## chalcopyrite copper gallium sulfide (space group I4̄2d)
GW (G0W0@HSE06) results
calculated smallest direct gap: 2.117 eV
expt.: band gap 2.43 eV (chalcopyrite, direct)

## CSe (space group P2₁3)
vdW-DF-C09 results
calculated band gap: 0.48 eV

## Ca2PdNiZn (space group Imm2), at 20 GPa
HSE12 results
density of states within about 0.2 eV of the Fermi level: 0.312 states/eV per atom

## PbS₄Sr₃ (space group Pmmm), fixed Sr₃PbSe₄ cell
PBEsol results
calculated band gap: 2.17 eV

## AgF₂H (space group P6₃/mmc)
QSGW+BSE results
binding energy of the lowest direct exciton: 1.732 eV
refractive index at 589 nm with excitons: 1.441

## SrPbFeTaO6 (space group F-43m)
r2SCAN results
remark: not the ground state; without LO-TO splitting
highest zone-center phonon: 846 cm⁻¹

## O₄SnZr (space group Cmmm)
WC results
calculated band gap: 1.91 eV

## NbMo4Si (space group Amm2), +1% uniaxial strain along [001]
r2SCAN+SOC results
density of states within about 0.2 eV of the Fermi level: 0.783 states/eV per atom
energy relative to the unstrained cell: 1.087 meV/atom
uniaxial stress, positive in tension: 2.291 GPa